Calculated properties

triclinic GaB4As3PSb in P1 was studied in r²SCAN, where its hole effective mass mh* harmonically averaged over directions equals 0.219 m_0, its ω_max(Γ) of the simulation cell equals 692.1 cm⁻¹ and its ΔH_mix relative to GaB4P4Sb (I-4) and GaB4As4Sb (I-4) equals 1.764 meV per atom. Within SCAN, rhombohedral PbMgSeTe in R3m is found to have a hole effective mass mh* harmonically averaged over directions of 0.280 m_0. Within HSE, trigonal KGaPH in P3m1 (remark: doubtful) is found to have a hole effective mass mh* harmonically averaged over directions of 0.280 m_0. triclinic Sr6Al4As5P3 in P1 was studied in r²SCAN, where its hole effective mass mh* harmonically averaged over directions equals 0.361 m_0, its ω_max(Γ) of the simulation cell equals 393.2 cm⁻¹ and its ΔH_mix relative to Sr3Al2P4 (C2/c) and Sr3Al2As4 (C2/c) equals -1.299 meV per atom. Within GGA-PBEsol, InAlO3 in R3c (remark: doubtful) is found to have a hole effective mass mh* harmonically averaged over directions of 2.690 m_0. Within DFT-LDA, rhombohedral CsSnP in R3m is found to have a hole effective mass mh* harmonically averaged over directions of 0.293 m_0. Within r²SCAN, tetragonal Ba3SrCl4Br4 in I4mm (remark: doubtful) is found to have a hole effective mass mh* harmonically averaged over directions of 1.138 m_0. Within mTASK, BaZn2MgSi2O8 in P-3 (remark: doubtful) is found to have a hole effective mass mh* harmonically averaged over directions of 4.390 m_0.